Calculated properties

Formula; System; Functional; Remark; ¹⁷O NMR quadrupolar coupling parameter C_Q [MHz]
amorphous InGaZnO4 of low density (4.75 g/cm³); "O atom (bonded to 2 In and 1 Ga; 3.60 Å from the defect) at an O vacancy holding one H (charge -1; as H on metal; the missing O was bonded to 3 In; nearest metals In at 2.0 Å, In at 2.6 Å, In at 2.9 Å, Zn at 3.1 Å and In at 3.6 Å)"; HSE06 on r2SCAN geometries; "such values missed their lab check; a learned potential made the glass; metals trap two of the electrons, and in HSE06 such forms are almost never as stable as charge +1"; 4.68